## Ba2SrCaTe4 (Cmmm, #65)
SevenNet-0 (machine-learned potential) results
volume: 39.9 Å^3/atom